Calculated properties

r2SCAN meta-GGA predicts that the (10-16)[1-210] symmetric tilt grain boundary in hcp Ti (remark: not checked against measurements; r2SCAN puts another bulk phase lower) has a work of separation of 3.41 J/m².